amorphous Al2O3 layer between (001)-oriented TiN electrodes with an additional 5.2 oxygen atoms per square nanometre, O atom (bonded to 1 Al at 1.81 Å and 2 Ti at 1.88 to 1.97 Å; 3.0 Å from the defect's centre; 1.8 Å into the amorphous Al2O3 from the electrode's outer plane) at interstitial O (2.1 Å into the amorphous Al2O3 from the electrode's outer plane) in a stack; PBEsol ΔSCF on r²SCAN geometries (remark: atoms' shifts narrowly missed their lab check; one small model of the interface; the stack has a lower, rebuilt form; includes a wider rearrangement of the stack; atoms move off their sites; the oxide's binding energies are probably too high); O 1s binding energy relative to the Fermi level, calibrated to one measured line 530.32 eV
α-cristobalite SiO2(101) with 4.9 single silanols per nm², surface O atom (bonded to H and Si, and to In of the adsorbate; level with the adsorbate-free surface's top heavy atom) beside the adsorbed product of the step O-InMe2* + H2O → O-InMe(OH)* + CH4 (earlier: InMe3 binds at O-H and loses Me as CH4), coverage 0.61 per nm²; PBEsol ΔSCF on r²SCAN+rVV10 geometries (remark: its lab check passed, but had no case like this; the product may have lower forms); O 1s core-electron binding energy (CEBE) from the adsorbate-free substrate's vacuum level on a scale anchored to one measured line 539.37 eV; XPS chemical shift of O 1s from the substrate component 1.43 eV
bare amorphous InGaZnO4, surface O atom (bonded to Ga and Zn; accepting an H bond from N; 0.2 Å below the adsorbate-free surface's top heavy atom) beside intact adsorbed SiMe3(NHSiMe3), coverage 0.86 per nm²; HSE06 ΔSCF on r²SCAN+rVV10 geometries (remark: its lab check passed, but had no case like this; one small patch, and a learned potential made the glass; a bond of the surface opens); O 1s core-electron binding energy (CEBE) from the adsorbate-free substrate's vacuum level on a scale anchored to one measured line 535.41 eV; XPS chemical shift of O 1s from the substrate component -0.64 eV
clean NiSi(010) slab (Miller indices referred to the Pnma cell with b shortest), O atom (bonded to H and C, and to Ni of the surface) of intact adsorbed EtCOOH, coverage 0.89 per nm²; RPBE ΔSCF on r²SCAN+rVV10 geometries (remark: its lab check passed, but had no case like this; the thin slab distorts; the surface is metastable, as it has a lower form; at best metastable, as a reacted form is lower; a bond of the surface opens); O 1s binding energy (referenced to the Fermi level, calibrated to one measured line) 532.33 eV
clean (0001)-oriented α-Al2O3 surface, surface O atom (bonded to 2 Al, and to Si of the adsorbate; 0.4 Å above the adsorbate-free surface's top heavy atom) beside reacted SiMe3(OMe) (split into C3H9OSi (on Al and O) and CH3 (on Al)), coverage 0.73 per nm²; PBEsol ΔSCF on r²SCAN+rVV10 geometries (remark: its lab check passed, but had no case like this; other products may be lower); O 1s core-electron binding energy (CEBE) from the adsorbate-free substrate's vacuum level on a scale anchored to one measured line 536.73 eV; XPS chemical shift of O 1s from the substrate component 1.27 eV
monoclinic HfO2(010) between TiN(001) electrodes, O atom (bonded to 3 Hf at 2.08 to 2.12 Å; 3.1 Å from the defect's centre; 4.3 Å into the monoclinic HfO2(010) from the electrode's outer plane) at N on O's site (4.3 Å into the monoclinic HfO2(010) from the electrode's outer plane) in a stack; LAK ΔSCF on r²SCAN geometries (remark: atoms' shifts narrowly missed their lab check; one small model of the interface; the stack has a lower, rebuilt form; includes a wider rearrangement of the stack; the oxide's binding energies are probably too high); O 1s binding energy relative to the Fermi level, calibrated to one measured line 531.81 eV
hydroxylated monoclinic ZrO2(-111), with 4.5 bridging OH per nm², O atom (in C9H17N2O3Zr; bonded to 2 O) of the adsorbed product of the step O-Zr(C5H5)(NMe2)2* + O3 → O-Zr(NMe2)2(C5H5O3)* (earlier: ZrCp(NMe2)3 binds at O-H and loses NMe2 as HNMe2), coverage 0.75 per nm²; HSE06 ΔSCF on r²SCAN+rVV10 geometries (remark: its lab check passed, but had no case like this; the product may have lower forms; less sure, as electrons probably drifted into a level that the hole pulls down); O 1s core-electron binding energy (CEBE) from the adsorbate-free substrate's vacuum level on a scale anchored to one measured line 539.38 eV; XPS chemical shift of O 1s from the substrate component 4.74 eV
a-Si3N4 with 4.3 NH2/nm² and 4.3 NH/nm², O atom (in C9H10O2Ru; bonded to C, and to Si of the surface) of reacted RuCpEt(CO)2 (inserted into a surface Si-N bond), coverage 0.86 per nm²; PBEsol ΔSCF on r²SCAN+rVV10 geometries (remark: its lab check passed, but had no case like this; one small patch, and a learned potential made the glass; the surface is metastable, as it has a lower form; other products may be lower); O 1s core-electron binding energy (CEBE) from the adsorbate-free substrate's vacuum level on a scale anchored to one measured line 536.04 eV
hydroxylated m-HfO2(-111) slab with 2.3 singly coordinated and 2.3 bridge-bonded OH groups per nm² of surface, O atom (bonded to H and C, and to Hf of the surface; donating an H bond to O) of intact adsorbed acetylacetone (enol), coverage 0.76 per nm²; HSE06 ΔSCF on r²SCAN+rVV10 geometries (remark: its lab check passed, but had no case like this; at best metastable, as a reacted form is lower; a bond of the surface opens); O 1s core-electron binding energy (CEBE) from the adsorbate-free substrate's vacuum level on a scale anchored to one measured line 537.40 eV; XPS chemical shift of O 1s from the substrate component 2.21 eV
hydroxylated anatase TiO2(001) at a terminal OH coverage of 4.7 nm⁻², surface O atom (bonded to 2 Ti, and to Ti of the adsorbate; 1.2 Å below the adsorbate-free surface's top heavy atom) beside the adsorbed product of the step O-H* + O-Ti(NMe2)3* → (O)2Ti(NMe2)2* + HNMe2 (earlier: Ti(NMe2)4 binds at O-H and loses NMe2 as HNMe2), coverage 0.78 per nm²; HSE06 ΔSCF on r²SCAN+rVV10 geometries (remark: its lab check passed, but had no case like this; the real surface's full reconstruction is left out; the product may have lower forms); O 1s core-electron binding energy (CEBE) from the adsorbate-free substrate's vacuum level on a scale anchored to one measured line 535.03 eV; XPS chemical shift of O 1s from the substrate component -0.73 eV
bare MgO(100), surface O atom (bonded to 4 Mg, and to Zr of the adsorbate; 0.6 Å above the adsorbate-free surface's top heavy atom) beside intact adsorbed ZrCp(NMe2)3, coverage 0.71 per nm²; HSE06 ΔSCF on r²SCAN+rVV10 geometries (remark: its lab check passed, but had no case like this; a bond of the surface opens); O 1s core-electron binding energy (CEBE) from the adsorbate-free substrate's vacuum level on a scale anchored to one measured line 533.82 eV; XPS chemical shift of O 1s from the substrate component 0.12 eV
W(110)/monoclinic HfO2(010)/W(110) with an excess of 5.6 O atoms nm⁻², O atom (bonded to 2 Hf at 2.00 to 2.06 Å and 1 W at 2.01 Å; 1.9 Å into the monoclinic HfO2(010) from the electrode's outer plane) in a stack; r²SCAN ΔSCF (remark: atoms' shifts narrowly missed their lab check; one small model of the interface; the oxide's binding energies are probably too high); O 1s binding energy relative to the Fermi level, calibrated to one measured line 530.40 eV
clean Ta(110) surface, O atom (in OH; bonded to H, and to 3 Ta of the surface) of reacted H2O (split into OH (on Ta) and H (on Ta)), coverage 0.81 per nm²; r²SCAN ΔSCF on r²SCAN+rVV10 geometries (remark: other products may be lower); O 1s binding energy (referenced to the Fermi level, calibrated to one measured line) 532.75 eV